| crystal | space group | case | theory | remark | A_iso(⁶⁹Ga) [MHz] | axial hyperfine coupling constant b of ⁶⁹Ga (with A∥ = a + 2b) [MHz] |
|---|---|---|---|---|---|---|
| InGaZnO4 (indium gallium zinc oxide) | P2/m, monoclinic | Zn–Ga defect pair (Zn_Ga–Ga_Zn), Ga and Zn ordered in rows, charge +1, spin 1/2, about C1 symmetry, nucleus: Ga with 4 O at 1.86 to 1.90 Å, part of the defect, 4.17 Å from the atom with the most spin | PBEsol on HSE06 geometries | the isotropic part lacks core polarization | -2.65 | 0.14 |
| alpha-gallium mononitride | - | H–vacancy defect pair (H_i–v_Ga), charge 0, spin 1, about Cs symmetry, nucleus: Ga with 4 N at 1.88 to 1.99 Å, 3.29 Å from the atom with the most spin, mean of 2 alike | DD-PBE0 on HSE06 geometries | the isotropic part lacks core polarization | -10.9 | -0.31 |